Calculated properties

gaseous PH2(OiPr), name: isopropoxyphosphine / binary-encounter-Bethe (BEB) theory on Hartree-Fock orbitals with an ωB97M-V threshold (remark: not checked against measurements) / total electron-impact ionization cross section at 10 eV 0.0467 Å² / total electron-impact ionization cross section at 12 eV 0.422 Å² / total electron-impact ionization cross section at 15 eV 1.41 Å² / total electron-impact ionization cross section at 20 eV 4.18 Å² / total electron-impact ionization cross section at 30 eV 8.49 Å² / total electron-impact ionization cross section at 50 eV 12.2 Å²
OH-terminated amorphous SiO₂ (4.1 OH nm⁻²), (1-ethyl-1,4-cyclohexadiene)(ethylbenzene)ruthenium adsorbed on a full inhibitor layer of (dimethylamino)trimethylsilane (bound by SiMe3(NMe2) + H* → SiC3H9* + C2H7N; 2.8 per nm²), in-plane cell area 1.45 nm², pressure of the gas 10 Pa / transition-state theory on rev-vdW-DF2//r2SCAN+rVV10 (remark: not checked against measurements; crowded by its periodic images; one patch of a glass that a learned potential made; the slab has a lower form; with estimated vibrations) / log10 of the equilibrium fractional coverage by the intact molecule, ignoring reactions (250 °C) -10.3
Se_int inside the layer in free-standing Janus WSSe monolayer (2H phase) / rev-vdW-DF2 (remark: the same atoms are lower as another defect; not checked against measurements) / formation energy when neutral (from solid Se) 6.56 eV
sphalerite zinc telluride, Hᵢ / r2SCAN+rVV10 / distance from the H atom to its nearest neighbour, Te (charge +1) 1.70 Å / distance from the H atom to its nearest neighbour, Zn (charge -1) 1.69 Å
O vacancy in amorphous In–Ga–Zn–O with a cation ratio In:Ga:Zn of 1:4:1, structure 7, 174 atoms per cell / HISS + transition-state theory with r2SCAN prefactors (remark: a learned potential made the glass; not checked against measurements) / log10 of the defect's diffusivity in cm²/s (charge +2, at 100 °C) -25.6 / log10 of the defect's diffusivity in cm²/s (charge +2, at 200 °C) -20.7 / log10 of the defect's diffusivity in cm²/s (charge +2, at 300 °C) -17.6 / log10 of the defect's diffusivity in cm²/s (charge +2, at 400 °C) -15.3
gaseous Ir(chd)⁻, triplet, anion of: (1,3-cyclohexadiene)iridium / r2SCAN-D4//ωB97X-D3(BJ) / electronic energy of the singlet relative to the triplet 0.26 eV
molybdenum monophosphide (P6̄m2), vacancy-mediated Ru diffusion, Mo-site species + V_Mo pair, chemical-potential range cut off by elemental precipitation or spontaneous vacancies, stability against other compounds not imposed / PBEsol on r2SCAN geometries (remark: the same calculation in r2SCAN missed its lab check; a structure wasn't relaxed in its final electronic state; a saddle isn't fully relaxed; diffusion in real samples may be far faster) / activation energy of diffusion with equilibrium vacancies (Mo-rich) 6.31 eV / activation energy of diffusion with equilibrium vacancies (P-rich) 4.79 eV
Sc–Cr pair (neutral atoms, isolated), lowest state found, V(r)/(Z_1Z_2e²/4πε_0r) / scalar-relativistic r2SCAN (remark: not checked against measurements) / screening function (1.1 Å apart) 0.00557 / screening function (1.2 Å apart) 0.00360 / screening function (1.3 Å apart) 0.00223 / screening function (1.4 Å apart) 0.00130 / screening function (1.5 Å apart) 0.000660 / screening function (1.6 Å apart) 0.000280
added ruthenium atom in amorphous SiO₂ with OH/Si = 1/6, charge state +3, ground-state site in each structural model, averaged over models / r²SCAN (remark: this method missed its lab check; the glass is a bond-switching model) / distance from Ru to its nearest atom 1.87 Å
zinc-blende Ge₀.₅Si₀.₅ (F4̄3m), Pb_Si, modeled as ordered, uncharged defects at 1E20/cm³ / r2SCAN + T-matrix and Boltzmann transport (remark: this method missed its lab check; the real, disordered material conducts heat much less well) / mean phonon-defect scattering rate from the force-constant change alone (0.5 THz) 0.0025 ns⁻¹ / mean phonon-defect scattering rate from the force-constant change alone (1 THz) 0.042 ns⁻¹ / mean phonon-defect scattering rate from the force-constant change alone (1.5 THz) 0.28 ns⁻¹ / mean phonon-defect scattering rate from the force-constant change alone (2 THz) 2.1 ns⁻¹ / mean phonon-defect scattering rate from the force-constant change alone (3 THz) 62 ns⁻¹ / mean phonon-defect scattering rate from the force-constant change alone (4 THz) 29 ns⁻¹
amorphous HfO₂ surface with an F coverage of 6.7 nm⁻², reaction Hf* + 4 F* + 3 H(Me2amd)(g) → Hf vacancy + HfF(Me2amd)3(g) + 3 HF(g) (Me2amd = N,N'-dimethylacetamidinate) at a top Hf atom (originally bonded to 5 F and 1 O), 1.19 nm² supercell / rev-vdW-DF2//r2SCAN+rVV10 (remark: r2SCAN+rVV10 missed its lab check on which materials etch; one patch of a glass that a learned potential made; the surface is metastable, as it has a lower form) / overall reaction energy per atom removed 4.72 eV
clean NiAl(110) slab, surface Al atom (bonded to 6 Ni and 2 Al, and to O of the adsorbate; 0.2 Å above the adsorbate-free surface's top heavy atom) beside intact adsorbed AlMe2(OiPr), surface concentration Γ = 1.08 nm⁻² / PBEsol ΔSCF on r2SCAN+rVV10 geometries (remark: its lab check passed, but had no case like this; its calibration, in a metal, may not carry over) / core-level Al 2p3/2 binding energy (from the Fermi level, calibrated to one measured line) 72.78 eV